DFT results

4H-SiC:Mg (P63mc, 1.56% of C sites, [Mg] = 7.6×10²⁰ cm⁻³) (dopants neutral and periodically repeated, site with 4 Si nearest neighbours (hexagonal), cell held at the undoped r2SCAN lattice, Wyckoff site symmetry m, SOC off) was studied in HSE06 on r2SCAN geometries (remark: not checked against measurements; another form is close in energy, and other methods may prefer it), where its theoretical mean energy of the third-lowest minority-spin impurity band in the gap (above the valence band edge) equals 3.13 eV, its theoretical bottom of the third-lowest minority-spin impurity band in the gap (above the valence band edge) equals 2.97 eV, its theoretical top of the third-lowest minority-spin impurity band in the gap (above the valence band edge) equals 3.32 eV, its filling of the third-lowest minority-spin impurity band in the gap equals 0.0 %, its share on Mg of the third-lowest minority-spin impurity band in the gap equals 8 % and its share on Mg's neighbors of the third-lowest minority-spin impurity band in the gap equals 41 %.